Simulation summary

Ag2MgSiS4 (I-4) by r2SCAN meta-GGA → formation energy -0.79 eV per atom
CsPt5SnTe2 (Cmcm) by r2SCAN meta-GGA → formation energy -0.28 eV per atom
Ca2Y4Ir4Ge3Si3 (Cm) by r2SCAN meta-GGA → formation energy -0.99 eV per atom
CoGaS3 (P321) by r²SCAN+rVV10 → formation energy -0.58 eV per atom
Na4Zr2Si3O12 (R-3c) by r2SCAN meta-GGA → formation energy -2.98 eV per atom; vs experiment: formation enthalpy = -1519.3 kcal/mol (298 K)
BaLa2AlO4N (I4/mcm) by r2SCAN meta-GGA → formation energy -2.94 eV per atom
Cd4Se3S (Pmn21) by r²SCAN+rVV10 → formation energy -0.74 eV per atom
In2Zr9N9 (I4/mmm) by r2SCAN meta-GGA → formation energy -1.68 eV per atom
Mn2InN (R-3m) by r2SCAN meta-GGA → formation energy -0.36 eV per atom
NaCuSnTe2 (Pnma) by r²SCAN+rVV10 → formation energy -0.43 eV per atom
Nb2O5 (C2/m) by r2SCAN meta-GGA → formation energy -2.85 eV per atom; vs experiment: Nb2O5 (phase not stated): formation enthalpy = -1903.3 kJ/mol, or -2.8181 eV/atom
Y3Nb2CTe3 (P4/mmm) by r²SCAN+rVV10 → formation energy -0.91 eV per atom